First-principles data

Gd-doped polar orthorhombic ZrO2 (Pca2₁) with Gd on 6.25% of cation sites and charge-compensating vacancies on 1.56% of O sites, uniform cation-plane-crossing switching path through Pbcm (oxygen crosses), (111) film, ε_biax = +1%, one quasirandom Zr30Gd2O63 cell by PBEsol (remark: not checked against measurements) → ΔEsw (switching barrier) 153.4 meV per formula unit, energy difference between the reversed and initial states at fixed dopant positions 7.0 meV per formula unit, half the switched polarization along c 68.6 μC/cm²
polar orthorhombic (Pca21) HfO2 with In on 6.25% of the cation sites and compensating vacancies on 1.56% of the O sites, stress-free, one quasi-random Hf30In2O63 cell, lowest unconstrained path found for polarization reversal in 32 formula units by r2SCAN (remark: not checked against measurements) → ΔEsw (switching barrier) 57.1 meV per formula unit
Sr-doped polar orthorhombic ZrO2 (Pca2₁) with Sr on 3.12% of cation sites and charge-compensating vacancies on 1.56% of O sites, (111) film, 0% biaxial strain, Zr31SrO63 SQS cell, homogeneous polarization switching via the tetragonal phase by HSE06 on r²SCAN+rVV10 geometries (remark: not checked against measurements) → ΔEsw (switching barrier) 36.0 meV per formula unit
polar Pca2₁ phase of Hf0.5Zr0.5O2 with 12.5 cat.% La and 12.5 cat.% Ta, stress-free cell, one SQS of composition Hf12Zr12La4Ta4O64, uniform +P to -P reversal, polar ↔ spacer layers by LDA (remark: not checked against measurements; the polar phase is strongly distorted; the saddle didn't fully converge) → ΔEsw (switching barrier) 20.7 meV per formula unit
Lu-substituted wurtzite AlN (16.7% cation-site substitution), biaxially strained (+2%) (0001) film, single Al40Lu8N48 SQS, coherent polarization reversal through the layered hexagonal phase by HSE06 on r²SCAN+rVV10 geometries (remark: not checked against measurements) → ΔEsw (switching barrier) 258.6 meV per formula unit
polar orthorhombic (Pca21) HfO2 with Mg on 3.12% of the cation sites and compensating vacancies on 1.56% of the O sites, (111) film at -2% biaxial strain, one quasi-random Hf31MgO63 cell, uniform polarization reversal through the tetragonal structure by PBEsol (remark: not checked against measurements) → ΔEsw (switching barrier) 54.6 meV per formula unit, energy difference between the reversed and initial states at fixed dopant positions 11.5 meV per formula unit, half the switched polarization along c 53.5 μC/cm²
polar o-HfO2 with 6.25% of the cations replaced by C, unstressed, one Hf30C2O64 SQS, uniform polarization inversion, polar → tetragonal → reversed polar by r²SCAN+rVV10 (remark: not checked against measurements; the tetragonal structure is no minimum here, so the path may pass by others) → ΔEsw (switching barrier) 113.3 meV per formula unit, energy difference between the reversed and initial states at fixed dopant positions -2.8 meV per formula unit, half the switched polarization along c 50.4 μC/cm²
polar o-ZrO2 with 6.25% of the cations replaced by C, unstressed, one Zr30C2O64 SQS, uniform polarization inversion, polar → tetragonal → reversed polar by HSE06 on r²SCAN+rVV10 geometries (remark: not checked against measurements; the tetragonal structure is distorted) → ΔEsw (switching barrier) 108.8 meV per formula unit
FE o-phase HfO2 (Pca2_1) containing substitutional Al (12.5% of cations, filling adjacent bc cation planes in turn) and compensating O vacancies (3.12% of O sites), mechanically free Hf28Al4O62 cell, single-domain switching, spacer layers turning polar and polar layers nonpolar by HSE06 on r²SCAN+rVV10 geometries (remark: not checked against measurements; may be too low, as this method's own top may lie elsewhere) → ΔEsw (switching barrier) 19.7 meV per formula unit
polar orthorhombic (Pca21) ZrO2 with Al on 6.25% of the cation sites, Ce on 3.12% of the cation sites and compensating vacancies on 1.56% of the O sites, stress-free, one quasi-random Zr29Al2CeO63 cell, uniform polarization reversal through the tetragonal structure by LDA (remark: not checked against measurements) → ΔEsw (switching barrier) 26.3 meV per formula unit, energy difference between the reversed and initial states at fixed dopant positions 18.1 meV per formula unit, half the switched polarization along c 46.6 μC/cm²
Sc-substituted wurtzite AlN (25% cation-site substitution), biaxially strained (+1%) (0001) film, single Al36Sc12N48 SQS, coherent polarization reversal through the layered hexagonal phase by PBEsol (remark: not checked against measurements) → ΔEsw (switching barrier) 175.9 meV per formula unit, energy difference between the reversed and initial states at fixed dopant positions 3.3 meV per formula unit
B-substituted wurtzite AlN (8.33% cation-site substitution), (0001) film, -3% biaxial strain, one Al44B4N48 SQS, lowest-barrier unconstrained switching path found, 48 f.u. by LDA (remark: not checked against measurements) → ΔEsw (switching barrier) 98.4 meV per formula unit
polar orthorhombic (Pca21) ZrO2 with La on 6.25% of the cation sites and compensating vacancies on 1.56% of the O sites, with the dopants filling adjacent cation planes in turn, normal to the polar phase's c axis, stress-free, Zr30La2O63 cell, uniform polarization reversal with oxygen crossing the cation planes, through Pbcm by r2SCAN (remark: not checked against measurements) → ΔEsw (switching barrier) 120.1 meV per formula unit, energy difference between the reversed and initial states at fixed dopant positions 0.9 meV per formula unit, half the switched polarization along c 62.8 μC/cm²
polar orthorhombic (Pca21) Hf0.5Zr0.5O2 with Gd on 12.5% of the cation sites and Ta on 12.5% of the cation sites, stress-free, one quasi-random Hf12Zr12Gd4Ta4O64 cell, uniform polarization reversal with the polar and spacer layers swapping roles by r²SCAN+rVV10 (remark: not checked against measurements; another path to the same state is lower) → ΔEsw (switching barrier) 69.0 meV per formula unit
polar orthorhombic (Pca21) HfO2 with Al on 12.5% of the cation sites and F on 6.25% of the anion sites, stress-free, one quasi-random Hf28Al4O60F4 cell, uniform polarization reversal with oxygen crossing the cation planes, through Pbcm by r2SCAN (remark: not checked against measurements; a more distorted form of the stress-free polar phase is lower) → ΔEsw (switching barrier) 170.9 meV per formula unit, energy difference between the reversed and initial states at fixed dopant positions 6.4 meV per formula unit, half the switched polarization along c 84.3 μC/cm²
AlN (wurtzite), Zn content 25% and Ta content 12.5% of cation sites, stress-free, one Al30Zn12Ta6N48 SQS, homogeneous ferroelectric reversal along the path through the layered-hexagonal nonpolar reference by PBEsol (remark: not checked against measurements) → ΔEsw (switching barrier) 133.5 meV per formula unit, energy difference between the reversed and initial states at fixed dopant positions -5.5 meV per formula unit, half the switched polarization along c 126.5 μC/cm²
Sc-substituted wurtzite AlN (27.1% cation-site substitution), (0001) film, 0% biaxial strain, one Al35Sc13N48 SQS, lowest-barrier unconstrained switching path found, 48 f.u. by LDA (remark: not checked against measurements) → ΔEsw (switching barrier) 74.7 meV per formula unit
Sm-doped polar orthorhombic HfO2 (Pca2₁) with Sm on 12.5% of cation sites and charge-compensating vacancies on 3.12% of O sites, stress-free cell, one SQS of composition Hf28Sm4O62, uniform +P to -P reversal, polar ↔ spacer layers by LDA (remark: not checked against measurements; includes an atom's hop to another site) → ΔEsw (switching barrier) 50.7 meV per formula unit, energy difference between the reversed and initial states at fixed dopant positions 42.0 meV per formula unit, half the switched polarization along c 44.3 μC/cm²
wurtzite Ga0.75Sc0.25N with Y on 4.17% of the cation sites, stress-free, one quasi-random Ga34Sc12Y2N48 cell, lowest unconstrained path found for polarization reversal in 48 formula units by LDA (remark: not checked against measurements) → ΔEsw (switching barrier) 85.0 meV per formula unit
polar Pca2₁ phase of Hf0.5Zr0.5O2 with 3.12 cat.% Ga and 3.12 cat.% Ta, stress-free cell, one SQS of composition Hf15Zr15GaTaO64, uniform +P to -P reversal, polar ↔ spacer layers by r²SCAN+rVV10 (remark: not checked against measurements; another path to the same state is lower) → ΔEsw (switching barrier) 75.6 meV per formula unit
polar orthorhombic (Pca21) HfO2 with In on 18.8% of the cation sites and compensating vacancies on 4.69% of the O sites, stress-free, one quasi-random Hf26In6O61 cell, uniform polarization reversal with oxygen crossing the cation planes, through Pbcm by HSE06 on r²SCAN+rVV10 geometries (remark: not checked against measurements) → ΔEsw (switching barrier) 203.3 meV per formula unit
polar orthorhombic (Pca21) ZrO2 with Ge on 6.25% of the cation sites, (111) film at 0% biaxial strain, one quasi-random Zr30Ge2O64 cell, uniform polarization reversal with oxygen crossing the cation planes, through Pbcm by r²SCAN+rVV10 (remark: not checked against measurements) → ΔEsw (switching barrier) 150.6 meV per formula unit, energy difference between the reversed and initial states at fixed dopant positions 0.2 meV per formula unit, half the switched polarization along c 77.0 μC/cm², spontaneous polarization Ps perpendicular to the film plane 45.0 μC/cm²
wurtzite GaN with Mg on 8.33% of the cation sites and O on 8.33% of the anion sites, stress-free, one quasi-random Ga44Mg4N44O4 cell, lowest unconstrained path found for polarization reversal in 48 formula units by r2SCAN (remark: not checked against measurements) → ΔEsw (switching barrier) 102.3 meV per formula unit
Mg-doped polar orthorhombic ZrO2 (Pca2₁) with Mg on 3.12% of cation sites and charge-compensating vacancies on 1.56% of O sites, (111) film, 0% biaxial strain, one Zr31MgO63 SQS, lowest-barrier unconstrained switching path found, 32 f.u. by r2SCAN (remark: not checked against measurements; its saddle is one of uniform reversal) → ΔEsw (switching barrier) 29.3 meV per formula unit